Simulation summary

Task: estimate the rev-vdW-DF2 result for the band of the O-H stretch of OH bonded to Hf and Si (one mode per cell) at the reacting site before the step Hf-O-H* + GaMe3 → Hf-O-GaMe2* + CH4 (earlier: HfCl4 binds at O-H and loses Cl as HCl, then H2O replaces the grafted group's Cl with OH, releasing HCl (three times)) on hydroxylated (101) face of α-cristobalite SiO$_{2}$ with 4.9 OH nm⁻² present as single silanols (A$_{cell}$ = 1.6 nm²) (remark: not checked against measurements).
Answer: infrared intensity (per cell, field normal to the surface) 14 km/mol

Task: estimate the DFT (PBEsol) result for the band of the umbrella of CH3 bonded to O (mixed with the antisymmetric deformation of CH3 bonded to C; antisymmetric deformation of CH3 bonded to O; one mode per cell) at the reacting site after the step Si-H* + Hf(MeCp)2Me(OMe) → Si-Hf(MeCp)2(OMe)* + CH4 on H-saturated Si(100)-2×1 (two H per dimer, one on each Si) (A$_{cell}$ = 1.2 nm²) (remark: not checked against measurements; the product may have lower forms; rough, from few k-points).
Answer: infrared intensity (per cell, summed over both in-plane directions) 0.4 km/mol

Task: estimate the rev-vdW-DF2 result for the band of the symmetric Ru-C stretch of CH bonded to two C and Ru (mixed with the skeletal bend at Ru bonded to five C and N; one mode per cell) at the reacting site after the step N-H* + Ru(EtCp)(dmpd) → N-Ru(EtCp)* + Hdmpd (dmpd = 2,4-dimethylpentadienyl) on β-Si$_{3}$N$_{4}$(0001) surface terminated with 6.0 NH$_{2}$ and 6.0 NH per nm² (A$_{cell}$ = 1.5 nm²) (remark: not checked against measurements; the product may have lower forms; less sure, as it couples to atoms that were held).
Answer: infrared intensity (per cell, field normal to the surface) 0.4 km/mol

Q: What does rev-vdW-DF2 give for the band of the O-H stretch of hydrogen-bonded OH bonded to Ga and In (one mode per cell) at the reacting site before the step O-AlCl2* + H2O → O-AlCl(OH)* + HCl (earlier: AlCl3 monomer binds at O-H and loses Cl as HCl) on amorphous InGaZnO4 with 6.9 OH per nm² (1.2 nm² cell) (remark: not checked against measurements; one small patch, and a learned potential made the glass)?
A: The infrared intensity (per cell, field normal to the surface) is 12 km/mol.